Calculated properties

## Na2ZnS2 in Ibam, element: Na, temperature: 600, vacancies: 2
PET-MAD, by classical dynamics results
log₁₀ Na-ion conductivity (or upper bound) at 600 K with 2% Na vacancies from MD with a universal interatomic potential: -0.77 S/cm
activation energy for Na diffusion with 2% Na vacancies from MD with a universal potential: 0.20 eV